Task: estimate the r2SCAN+D4 result for AgAsO3 (C2/m) (remark: doubtful).
Answer: hole mass (harmonic mean over directions) 1.011 m_e

Q: What does optB88-vdW give for NbNiPt (C2/c) (remark: doubtful: it includes the strain energy of another functional's geometry)?
A: The energy of mixing from NbPt2 and NbNi2 in the Immm structure is -10.34 meV/atom.

Q: What does DFT-PBEsol give for CuPdTi6 (Pm-3)?
A: The Poisson's ratio (Hill average) is 0.346, the longitudinal speed of sound in a polycrystal is 5.742 km/s, the transverse speed of sound in a polycrystal is 2.787 km/s and the elastic Debye temperature is 375.7 K.

Task: estimate the PET-OMat-S+D3(BJ) (machine-learned potential) result for InSbSe3 (Cmc21).
Answer: formation energy -0.38 eV per atom